First-principles data

Formula & Symmetry & System & Method & Remark & ⁶³Cu anisotropic HFCC T with A∥ = A_iso + 2T [MHz] \\
\hline
anatase TiO2 & I4_1/amd & Cu-for-Ti substitution, charge -2, spin 1/2, about C2v symmetry, nucleus: Cu with 6 O at 1.95 to 2.32 Å, part of the defect and with the most spin & PBEsol on HSE06 geometries & transition-metal guests' couplings missed their lab check; the orbital term is left out, and may be large & -222 \\
alpha-quartz SiO2 & P3_221 & Cu interstitial defect, charge 0, spin 1/2, about C2 symmetry, nucleus: Cu with 2 O at 2.15 to 2.16 Å and 1 Si at 2.33 Å, part of the defect and with the most spin & r2SCAN on HSE06 geometries & transition-metal guests' couplings missed their lab check; this charge is never the stable one; the orbital term is left out, and may be large & 23.0 \\
Si-I & - & complex of a Cu interstitial defect and substitutional Zn, charge +1, spin 1, about C3v symmetry, nucleus: Cu with 1 Zn at 2.34 Å and 6 Si at 2.55 to 2.58 Å, part of the defect, 2.58 Å from the atom with the most spin & PBEsol on HSE06 geometries & transition-metal guests' couplings missed their lab check; the ground state is unsure; probably depends on the cell's size; the orbital term is left out, and may be large & 2.68 \\
bixbyite In2O3 & - & Cu-for-In substitution, charge +1, spin 3/2, on the In site with 6 O at a mean 2.18 Å, about C1 symmetry, nucleus: Cu with 6 O at 1.99 to 2.08 Å, part of the defect and with the most spin & PBEsol on HSE06 geometries & transition-metal guests' couplings missed their lab check; the ground state is unsure; not a gapped ground state in this method; the orbital term is left out, and may be large & -12.3 \\
cubic C & Fd-3m & substitutional Cu, charge 0, spin 3/2, about Td symmetry, nucleus: Cu with 4 C at 1.79 Å, part of the defect and with the most spin & PBEsol on HSE06 geometries & transition-metal guests' couplings missed their lab check; the orbital term is left out, and may be large & 0.00 \\
hexagonal GaN & - & Cu-for-Ga substitution, charge 0, spin 1, about Cs symmetry, nucleus: Cu with 4 N at 1.96 to 1.99 Å, part of the defect and with the most spin & hybrid DFT (HSE06) & transition-metal guests' couplings missed their lab check; the orbital term is left out, and may be large & 44.2 \\
baddeleyite-type HfO2 & - & Cu-for-Hf substitution, charge -2, spin 1/2, about C1 symmetry, nucleus: Cu with 4 O at 1.91 to 2.11 Å, part of the defect and with the most spin & PBEsol on HSE06 geometries & transition-metal guests' couplings missed their lab check; the orbital term is left out, and may be large & -228 \\
wurtzite ZnO & P6_3mc & complex of a N-for-O substitution and a Cu-for-Zn substitution, charge 0, spin 1, about C1 symmetry, nucleus: Cu with 1 N at 1.82 Å and 3 O at 1.98 to 2.02 Å, part of the defect and with the most spin & hybrid DFT (HSE06) & transition-metal guests' couplings missed their lab check; the orbital term is left out, and may be large & 142 \\
4H-SiC & P63mc & Cu on Si's site, 4H polytype, charge +1, spin 1, on the hexagonal site of Si, about C1 symmetry, nucleus: Cu with 4 C at 2.00 to 2.02 Å, part of the defect, 2.01 Å from the atom with the most spin & hybrid DFT (HSE06) & transition-metal guests' couplings missed their lab check; the orbital term is left out, and may be large & -45.9 \\
sapphire (Al2O3) & - & Cu-for-Al substitution, charge 0, spin 1, about C3 symmetry, nucleus: Cu with 6 O at 1.93 to 2.00 Å, part of the defect and with the most spin & hybrid DFT (HSE06) & transition-metal guests' couplings missed their lab check; the orbital term is left out, and may be large & -4.96 \\
sinoite (Si2N2O) & - & Cu-for-Si substitution, charge 0, spin 3/2, about C1 symmetry, nucleus: Cu with 1 O at 1.81 Å and 3 N at 1.87 to 1.89 Å, part of the defect and with the most spin & PBEsol on HSE06 geometries & transition-metal guests' couplings missed their lab check; the orbital term is left out, and may be large & 23.5 \\
argutite (GeO2) & - & Cu-for-Ge substitution, charge -1, spin 1, about D2h symmetry, nucleus: Cu with 6 O at 1.94 to 1.96 Å, part of the defect and with the most spin & r2SCAN on HSE06 geometries & transition-metal guests' couplings missed their lab check; the orbital term is left out, and may be large & -11.8 \\
HfZrO4 & Pc & Cu on Hf's site, polar orthorhombic phase, Hf and Zr in alternate (001) planes, charge 0, spin 3/2, about C1 symmetry, nucleus: Cu with 6 O at 1.96 to 2.17 Å, part of the defect and with the most spin & PBEsol on HSE06 geometries & transition-metal guests' couplings missed their lab check; a lower, rearranged state exists; the orbital term is left out, and may be large & 12.0 \\
monoclinic ZrO2 & - & Cu-for-Zr substitution, charge -2, spin 1/2, about C1 symmetry, nucleus: Cu with 4 O at 1.91 to 2.10 Å, part of the defect and with the most spin & hybrid DFT (HSE06) & transition-metal guests' couplings missed their lab check; the orbital term is left out, and may be large & -287 \\